Within DFT-r2SCAN, Cr1 P2 W1 [Pmc2_1] is found to have a log moment slope with log volume of 3.49 and a hydrostatic bulk modulus of 147 GPa.